With r²SCAN, we obtain for the (1 0 1) surface plane of CoCu2O2Se2Sr2 [I4/mmm, No. 139] (outermost layer CoO, subsurface Se, from the bulk band edges) an ionization potential of 4.7 eV.

Calculations on substitutional As on the O site (As_O) in rutile (O2Ti) with HSE06 yield a transition level above valence band (+1/-1) of 2.94 eV and a transition level below conduction band (+1/-1) of 0.47 eV.

Calculations on antisite In on the Mg sublattice (In_Mg) in InMg2N4P [Pmn21, No. 31] with HSE06 yield a transition level above valence band (+1/0) of 3.17 eV and a transition level below conduction band (+1/0) of 0.05 eV.

Calculations on ordered Mg0.75Zn0.25Br2 [R-3m, No. 166] with r²SCAN+rVV10 yield a calculated layer band gap of 4.24 eV and a calculated layer least direct gap of 4.32 eV.

With r²SCAN, we obtain for the (10-10) surface of hexagonal InGaO3 [P63/mmc] (ending in GaO2 over In2O2, from the bulk band edges) an electron affinity of 4.4 eV.

With PBE0, we obtain for a vacancy of Si next to interstitial H in α-quartz SiO2 [P3221] (remark: v_Si–H_i(-1) may not be converged) a transition level above valence band (0/-1) of 3.79 eV and a transition level above valence band (-1/-2) of 4.80 eV.

Calculations on the (100) surface of K2NiZr2F12·6H2O [P21/c] (ending in F over H) with r²SCAN+U yield a surface energy of 0.2 J/m².

With r²SCAN with HSE06 band edges, we obtain for substitutional N on the O site (N_O) in MgO6PtSr3 [R-3c, No. 167] a unpaired electrons (charge +1) of 2, a unpaired electrons (charge 0) of 1 and a unpaired electrons (charge -1) of 0.00.

With r²SCAN, we obtain for the (0 0 1) surface plane of CdMgP4Si2 [I-4, No. 82] (outermost layer half a plane of CdSi, subsurface 2 P) a mean surface energy of 1.12 J/m², a filled surface states above valence top of 0.17 eV, an empty surface states below conduction bottom of 0.48 eV and a mean tensile surface stress averaged over directions of 1.5 N/m.

Calculations on a statistically disordered mixed crystal of Te1−xSx (x = 0.373) [P3121, No. 152] with r²SCAN+rVV10 yield a mixing energy of 43.1 meV/atom, an interaction parameter of 0.184 eV per shared site, a density of 4.88 g/cm³ and a volume above Vegard's law of 2.0 %.

With r²SCAN, we obtain for diffusion of Al-site Zn via Al vacancies in zinc-blende AlAs [F-43m, No. 216] (net charge -4) (remark: The guest and the vacancy have formal charges of one sign, so they may repel, and be kept together only by the definition) a migration barrier (in all three dimensions) of 1.77 eV and a top of the highest hop in which the guest moves of 1.49 eV.

With r²SCAN, we obtain for a dilute O solute on N's site in Ta4N5 [I4/m] a heat of solution at saturation of 1.31 eV and a change of volume of 1.1 Å³ per solute atom.

With r²SCAN+rVV10 with HSE06 band edges, we obtain for a missing Be atom (v_Be) in BeCd3Te4 [P-43m, No. 215] (remark: further charges may be stable) a transition level above valence band (-1/-2) of 0.60 eV and a transition level below conduction band (-1/-2) of 1.50 eV.

Calculations on a missing Se atom (v_Se) in ScSe3Y [C2/m, No. 12] (4i, frac. coords. 0.25 0 0.74, growth conditions minimizing the defect's E_form) with r²SCAN+rVV10 with HSE06 band edges (remark: further charges may be stable) yield a formation energy with Fermi level in mid gap of 1.24 eV.

With r²SCAN with HSE06 band edges, we obtain for antisite Al on the Ga sublattice (Al_Ga) in AlGaS4Sr [P4/nbm, No. 125] a unpaired electrons (charge +1) of 1 and a unpaired electrons (charge 0) of 0.00.

With r²SCAN+rVV10, we obtain for the (10-1) surface of InSb3S6 [P21/m] (ending in S (out of SbS) over In and S, from the bulk band edges) an electron affinity of 4.8 eV.

Calculations on the Ca–S complex (Ca_Hf–S_O) in m-HfO2 with HSE06 (remark: Ca_Hf–S_O(+4) may not be converged) yield a transition level above valence band (+4/+2) of 1.40 eV and a transition level below conduction band (+4/+2) of 4.28 eV.

With r²SCAN+rVV10, we obtain for SbSe4Ti [C2/m, No. 12] a calculated band gap of 0.0 eV.

Calculations on an electron trapped by its own lattice distortion in rhombohedral DyFO with r²SCAN (remark: the carrier may be free) yield a trapping energy of 0.67 eV, a level below conduction band of 1.88 eV and a distortion energy of 1.21 eV.

With r²SCAN with HSE06 band edges, we obtain for substitutional N on the O site (N_O) in β-Li3O4Ta (8f position, fractional coordinates 0.17, 0.38, 0.86, synthesis conditions most favouring the defect) a formation energy with Fermi level at valence band top (charge +3) of -1.85 eV, a formation energy with Fermi level at valence band top (charge +2) of -0.73 eV, a formation energy with Fermi level at valence band top (charge 0) of 2.32 eV and a formation energy with Fermi level at valence band top (charge -1) of 4.42 eV.

With r²SCAN+rVV10, we obtain for an electron trapped by its own lattice distortion in CdMgSe4Zn2 [I-42m, No. 121] (remark: no self-trapped carrier was found) a trapping energy of 0.00 eV.

Calculations on a missing Pd atom (v_Pd) in LaO6PdSb [P312, No. 149] with r²SCAN with HSE06 band edges (remark: further charges may be stable) yield a unpaired electrons (charge +1) of 1, a unpaired electrons (charge 0) of 0.00, a unpaired electrons (charge -1) of 1, a unpaired electrons (charge -2) of 0.00 and a unpaired electrons (charge -4) of 0.00.

With r²SCAN+rVV10 with HSE06 band edges, we obtain for antisite Nb on the Cu sublattice (Nb_Cu) in AgCu2NbSe4 [P-42m, No. 111] (in the growth regime where the defect forms most readily) a formation energy with Fermi level at valence band top (charge +2) of 2.19 eV, a formation energy with Fermi level at valence band top (charge +1) of 2.21 eV, a formation energy with Fermi level at valence band top (charge 0) of 3.11 eV and a formation energy with Fermi level at valence band top (charge -1) of 4.84 eV.

With r²SCAN+rVV10, we obtain for the (1 1 0) surface plane of ordered Mg0.125Cd0.875Te [F-43m, No. 216] (outermost layer MgCd3Te4, subsurface Cd4Te4, from the bulk band edges) an electron affinity of 4.2 eV.